Simulation summary

According to RPBE ΔSCF on r2SCAN+rVV10 geometries, a surface Rh atom (bonded to H and 9 Rh; level with the adsorbate-free surface's top heavy atom) beside reacted Ta(NMe2)5 (split into C8H24N4Ta (on Rh) and C2H6N (on Rh)) on bare Rh(111) (coverage 1.01 per nm²) (remark: its lab check passed, but had no case like this; other products may be lower) has an EB(Rh 3d5/2) (EF = 0, calibrated to one experimental line) of 306.84 eV and a XPS chemical shift of Rh 3d5/2 from the substrate component of -0.38 eV.